Simulation summary

cubic Ba$_{4}$Po$_{3}$Te [Pm-3m] was studied in LDA (VWN) (remark: doubtful: it includes the strain energy of another functional's geometry), where its ΔH$_{mix}$ relative to BaPo (Fm-3m) and BaTe (Fm-3m) equals 3.009 meV per atom. Within PBEsol, SnGe3Si6 [Imm2] (remark: without LO-TO splitting) is found to have a highest phonon wavenumber at q = 0 (without LO–TO splitting) of 472 cm^-1. Within r2SCAN, MgCN2 [R-3m] (+2% biaxial strain in the (0001) plane) is found to have an E(ε) − E(0) of 4.782 meV per atom and a mean biaxial stress (tension positive) of 3.398 GPa. Within PBEsol, trigonal AlCaCl$_{6}$In [P312] is found to have an incompressibility of 20 GPa. Within SevenNet-0 (machine-learned potential), orthorhombic K$_{3}$ORb$_{3}$Se$_{2}$ [Fmm2] (remark: without LO-TO splitting) is found to have a highest phonon wavenumber at q = 0 (without LO–TO splitting) of 299 cm^-1. cubic HfZn$_{4}$Zr$_{3}$ [Im-3m] was studied in PBEsol (remark: without LO-TO splitting), where its highest phonon wavenumber at q = 0 (without LO–TO splitting) equals 258 cm^-1. Within PBEsol, tetragonal SiTiV [P4/nmm] (-1% uniaxial strain parallel to [100]) (remark: without LO-TO splitting) is found to have a highest phonon wavenumber at q = 0 (without LO–TO splitting) of 413 cm^-1. Within r2SCAN, YGa3 [Pm-3m] is found to have a cell volume per atom of 19.1 Å³/atom. Within WC, SnSi5Ge4 [Imm2] (remark: doubtful: it includes the strain energy of another functional's geometry) is found to have a ΔH$_{mix}$ relative to SnGe$_{9}$ (Imm2) and SnSi$_{9}$ (Imm2) of 29.80 meV per atom. tetragonal Cl$_{2}$FK [P4/mmm] (lattice parameters set to RbCl$_{2}$F values) was studied in DD-r2SCANH, where its calculated energy band gap equals 5.89 eV. Within PET-MAD-S 1.6 (machine-learned potential), MgHg3SeTe3 [R3m] is found to have a VRH shear modulus G of 11.75 GPa, a Hill-averaged Young's modulus of 32.15 GPa, a C$_{11}$ of 60.45 GPa, a C$_{12}$ of 32.95 GPa, a C$_{13}$ of 27.58 GPa and a C$_{33}$ of 68.39 GPa. monoclinic Cu$_{2}$HgSSeSiTe$_{2}$ [Cm] (+2.4% [001]/[010] shear strain) was studied in HISS, where its calculated lowest direct bandgap equals 1.339 eV, its E(ε) − E(0) equals 1.290 meV per atom and its shear stress equals 0.705 GPa. orthorhombic CaGaSiY [Amm2] was studied in mBEEF, where its calculated energy band gap equals 0.00 eV. Within r2SCAN, orthorhombic AlInN$_{2}$ [Pmm2] is found to have a transverse elastic wave velocity in the polycrystal of 3.881 km/s and a θ$_{D}$^el of 551.2 K. monoclinic As$_{3}$ScSe$_{4}$Te$_{2}$ [Cm] was studied in LDA (remark: doubtful: it includes the strain energy of another functional's geometry), where its formation energy equals -0.40 eV per atom. Cu3Al [P63/mmc] was studied in r2SCAN, where its formation energy equals -0.20 eV per atom. As measured, Cu3Al (phase not stated) has a formation enthalpy of -16.8 kcal/mol (298 K).